Calculated properties

At the EAM (force field) level, Ag3Cu2 [C2/m] shows an elastic Debye temperature θ_D of 247.6 K.
At the PBEsol level, Zr2AuZn [P4mm] shows an elastic Debye temperature θ_D of 263.4 K.
At the PBEsol level, Hf2TiZrN4 [P2/m] shows an elastic Debye temperature θ_D of 601.5 K.
At the PBEsol level, RbSrH2F [P4/mmm] shows an elastic Debye temperature θ_D of 278.7 K.
According to PBEsol, MgRuNiAl [F-43m] has an elastic Debye temperature θ_D of 508.4 K.
According to PBEsol, YNbO4 [I41/amd] has an elastic Debye temperature θ_D of 412.7 K.
At the PBEsol level, Be2Cd2STe3 [P-4m2] shows an elastic Debye temperature θ_D of 224.3 K.
At the PET-OMat-S (machine-learned potential) level, Cd5ZnTe4Se2 [Cm] shows an elastic Debye temperature θ_D of 170.8 K.
According to PBEsol, VW2NbC4 [Cmmm] has an elastic Debye temperature θ_D of 657.0 K.
At the HSE06 level, MgY2ZrN4 [I-42m] shows an elastic Debye temperature θ_D of 397.8 K.
According to PBEsol, TaZrCN [Pmm2] has an elastic Debye temperature θ_D of 574.5 K.
According to PBEsol, HfNbWAl9 [Fmm2] has an elastic Debye temperature θ_D of 540.2 K.
According to vdW-DF3-opt1, Cs3RbTe2 [P-4m2] has an elastic Debye temperature θ_D of 91.61 K.
At the SevenNet-l3i5 (machine-learned potential) level, Al4SnO8 [C2/m] shows an elastic Debye temperature θ_D of 663.4 K.
At the PBEsol level, ScInN2 [C2/m] shows an elastic Debye temperature θ_D of 606.5 K.
At the PBEsol+D3 level, Ag3SF [R3] shows an elastic Debye temperature θ_D of 156.9 K.